1. shorted MIM capacitor with a wurtzite AlN(0001) dielectric and Pt(111) electrodes, 8 cation planes thick, fcc Pt strained to fit the film, abrupt single-domain model, with 1/3 N removed for each outermost cation at its top interface, polarized away from the top interface, planes counted from the interface that the polarization points away from: r²SCAN+rVV10 (remark: not checked against measurements; an electrode reconstructed) mean cation Bader charge in cation plane 1 2.33 e, mean cation Bader charge in cation plane 2 2.40 e, mean cation Bader charge in cation plane 3 2.40 e, mean cation Bader charge in cation plane 4 2.40 e, mean cation Bader charge in cation plane 5 2.40 e, mean cation Bader charge in cation plane 6 2.40 e
2. polar tetragonal (P4mm) BaTiO3(001) slab between the (001) faces of two short-circuited iron electrodes, 16 cation planes thick, ending in TiO2 below and BaO above, bcc Fe strained to fit the film, abrupt single-domain model, polarized away from the top interface, reached by spontaneous reversal from the opposite polarity, planes counted from the interface that the polarization points away from: r²SCAN+rVV10 (remark: not checked against measurements) mean cation Bader charge in cation plane 1 1.45 e, mean cation Bader charge in cation plane 2 2.27 e, mean cation Bader charge in cation plane 3 1.56 e, mean cation Bader charge in cation plane 4 2.28 e, mean cation Bader charge in cation plane 5 1.56 e, mean cation Bader charge in cation plane 6 2.28 e
3. short-circuited TiN(111)/Hf0.5Zr0.5O2(001)/TiN(111) capacitor with a polar Pca2_1 film and N-terminated electrodes, 8 cation planes thick, ordered alloy, rock-salt TiN strained to fit the film, abrupt single-domain model, polarization counted from cubic fluorite, with 1/2 O added for each outermost cation at its top interface, polarized away from the top interface, planes counted from the interface that the polarization points away from: r²SCAN+rVV10 (remark: not checked against measurements; an electrode reconstructed) mean cation Bader charge in cation plane 1 2.65 e, mean cation Bader charge in cation plane 2 2.67 e, mean cation Bader charge in cation plane 3 2.67 e, mean cation Bader charge in cation plane 4 2.67 e, mean cation Bader charge in cation plane 5 2.67 e, mean cation Bader charge in cation plane 6 2.67 e
4. a shorted capacitor of polar (Pca21) Hf0.5Zr0.5O2 (001) between Mo(110) electrodes, 8 cation planes thick, ordered alloy, bcc Mo strained to fit the film, abrupt single-domain model, polarization counted from cubic fluorite, with Sc in place of all the outermost cations and 1/2 O removed for each outermost cation at its top interface, polarized toward the top interface, planes counted from the interface that the polarization points away from: r²SCAN+rVV10 (remark: not checked against measurements; the film became distorted at an interface) mean cation Bader charge in cation plane 1 2.43 e, mean cation Bader charge in cation plane 2 2.67 e, mean cation Bader charge in cation plane 3 2.67 e, mean cation Bader charge in cation plane 4 2.67 e, mean cation Bader charge in cation plane 5 2.67 e, mean cation Bader charge in cation plane 6 2.67 e
5. tetragonal PbZr0.5Ti0.5O3(001) film (space group P4mm) between two short-circuited LaO-terminated LaNiO3(001) electrodes, 17 cation planes thick, ending in (Zr,Ti)O2, ordered alloy, cubic perovskite LaNiO3 strained to fit the film, abrupt single-domain model, planes counted from the interface that the polarization points away from: r²SCAN+rVV10 (remark: not checked against measurements; the electrode is strained by up to 5.1%) mean cation Bader charge in cation plane 1 2.47 e, mean cation Bader charge in cation plane 2 1.40 e, mean cation Bader charge in cation plane 3 2.47 e, mean cation Bader charge in cation plane 4 1.40 e, mean cation Bader charge in cation plane 5 2.47 e, mean cation Bader charge in cation plane 6 1.41 e
6. short-circuited capacitor of tetragonal P4mm KNbO3(001) with Ru-terminated RuAl(001) electrodes, 16 cation planes, NbO2/KO terminated (bottom/top), CsCl-type RuAl electrodes strained to the film, abrupt monodomain model, P pointing toward the top interface, planes counted from the interface P points away from: r²SCAN+rVV10 (remark: not checked against measurements; the electrode is strained by up to 5.8%) mean cation Bader charge in cation plane 1 2.54 e, mean cation Bader charge in cation plane 2 0.83 e, mean cation Bader charge in cation plane 3 2.86 e, mean cation Bader charge in cation plane 4 0.83 e, mean cation Bader charge in cation plane 5 2.86 e, mean cation Bader charge in cation plane 6 0.83 e
7. shorted capacitor of wurtzite Al0.67Sc0.33N (0001) on Pt(111) and under Pd(111), 8 cation planes thick, ordered alloy with zigzag chains of the rarer cation, fcc Pt and fcc Pd strained to fit the film, abrupt single-domain model, polarized away from the top interface, planes counted from the interface that the polarization points away from: r²SCAN+rVV10 (remark: not checked against measurements) mean cation Bader charge in cation plane 1 2.22 e, mean cation Bader charge in cation plane 2 2.23 e, mean cation Bader charge in cation plane 3 2.23 e, mean cation Bader charge in cation plane 4 2.23 e, mean cation Bader charge in cation plane 5 2.23 e, mean cation Bader charge in cation plane 6 2.23 e
8. ferroelectric o-phase (Pca21) HfO2 (001) layer between two grounded W (110) contacts, 8 cation planes thick, bcc W strained to fit the film, abrupt single-domain model, polarization counted from cubic fluorite, with 1/2 H added for each outermost cation at its top interface, polarized toward the top interface, planes counted from the interface that the polarization points away from: r²SCAN+rVV10 (remark: not checked against measurements) mean cation Bader charge in cation plane 1 2.44 e, mean cation Bader charge in cation plane 2 2.65 e, mean cation Bader charge in cation plane 3 2.65 e, mean cation Bader charge in cation plane 4 2.65 e, mean cation Bader charge in cation plane 5 2.66 e, mean cation Bader charge in cation plane 6 2.66 e
9. shorted MIM capacitor with a wurtzite Al0.67Sc0.33N(0001) dielectric and Al(111) electrodes, 8 cation planes thick, ordered alloy with zigzag chains of the rarer cation, fcc Al strained to fit the film, abrupt single-domain model, polarized from bottom to top, with one N vacancy in the layer of cation plane 6 from the bottom, one per 55 Å², neutral cell, planes counted from the interface that the polarization points away from: r²SCAN+rVV10 (remark: not checked against measurements; an electrode reconstructed) mean cation Bader charge in cation plane 1 2.22 e, mean cation Bader charge in cation plane 2 2.23 e, mean cation Bader charge in cation plane 3 2.23 e, mean cation Bader charge in cation plane 4 2.23 e, mean cation Bader charge in cation plane 5 2.12 e, mean cation Bader charge in cation plane 6 2.07 e
10. short-circuited TiN(111)/ZrO2(001)/TiN(111) capacitor with a polar Pca2_1 film and Ti-terminated electrodes, 8 cation planes thick, rock-salt TiN strained to fit the film, abrupt single-domain model, polarization counted from cubic fluorite, with 1/2 O added for each outermost cation at its top interface, polarized away from the top interface, planes counted from the interface that the polarization points away from: r²SCAN+rVV10 (remark: not checked against measurements) mean cation Bader charge in cation plane 1 2.50 e, mean cation Bader charge in cation plane 2 2.68 e, mean cation Bader charge in cation plane 3 2.68 e, mean cation Bader charge in cation plane 4 2.68 e, mean cation Bader charge in cation plane 5 2.68 e, mean cation Bader charge in cation plane 6 2.66 e
11. a shorted capacitor of polar (Pca21) Hf0.5Zr0.5O2 (111) between Ru(0001) electrodes, 6 cation planes thick, ordered alloy, hcp Ru strained to fit the film, abrupt single-domain model, polarization counted from cubic fluorite, with Nb in place of the metal of the electrode's first plane at its top interface, polarized toward the top interface, planes counted from the interface that the polarization points away from: r²SCAN+rVV10 (remark: not checked against measurements; the film became distorted at an interface) mean cation Bader charge in cation plane 1 2.56 e, mean cation Bader charge in cation plane 2 2.67 e, mean cation Bader charge in cation plane 3 2.67 e, mean cation Bader charge in cation plane 4 2.67 e, mean cation Bader charge in cation plane 5 2.67 e, mean cation Bader charge in cation plane 6 2.35 e